Calculated properties

crystal	space group	functional	result
KCa2Ta3O10	#123	r2SCAN	electron effective mass mn* (density of states) 0.89 m₀; 300 K effective density of conduction-band states NC 2.1e+19 cm^-3; splitting between the lowest and second-lowest conduction bands 0.24 eV; hole effective mass mh* 3.4 m₀; density-of-states mass md* for holes 9.5 m₀; hole effective density of states (Nv) at room temperature 7.3e+20 cm^-3
Rb2BeGeSe4	#70	r²SCAN+rVV10	Vzz(Rb) 3.26 ×10²¹ V/m²; ηQ(Rb) 0.37; Rb quadrupolar coupling constant CQ (absolute value) 10.5 MHz; max. NQR freq. (Rb) 5.39 MHz; Vzz(Be) 0.048 ×10²¹ V/m²; ηQ(Be) 0.64
Sb3O7F	Cmmm	r2SCAN	2p orbital population per F atom (occupied states) 5.6; centre of gravity of the occupied F 2p states with respect to the top of the valence band -4.18 eV
Ag3AuS2	#155	HSE06	theoretical lowest direct bandgap 2.45 eV; theoretical band gap in the presence of spin-orbit coupling 2.08 eV; theoretical SOC-corrected minimum direct gap 2.39 eV
Rb2MgPo2	#72	r²SCAN+rVV10	energy above hull (E_hull) 0.0 meV atom⁻¹; cohesive energy Ec 2.73 eV atom⁻¹; calculated density 4.76 g/cc; formation energy with SOC -0.969 eV atom⁻¹
Sn3Te2Se	Immm	r²SCAN+rVV10	density of states at the Fermi level 0.009 per eV per atom
V2Pt9Ag	#123	r²SCAN + SOC	magnetic anisotropy energy density 2.85 MJ/m³; E_MAE 1.6 meV per magnetic atom
KLiCeBr5	#15	HSE06	magnitude of the largest Ce magnetic moment within atomic spheres 0.99 Bohr magnetons
Fr2Li2CoO4	#2	r²SCAN+U shifted to the HSE06 gap	direct-transition absorption onset at α = 1 × 10⁴ cm⁻¹ 3.29 eV; theoretical absorption onset energy minus bandgap 0.06 eV; direct-transition absorption onset at α = 10 × 10⁴ cm⁻¹ 3.53 eV; direct contribution to the absorption coefficient at 589 nm 0.00 per μm; theoretical maximum power conversion efficiency of a 0.5 μm thick solar cell from direct absorption 2.3 %
CrPd4Au	#12	r2SCAN	average QTAIM atomic volume of Cr 10.9 Å3; average QTAIM atomic volume of Pd 15.8 Å3; average QTAIM atomic volume of Au 17.5 Å3
Sr3Ca3SnS8	#166	r²SCAN+rVV10	bulk modulus 52 GPa
ordered MnCoGe0.5Si0.5	#26	r2SCAN	C44 82.9 GPa; C55 90.3 GPa; C66 97.1 GPa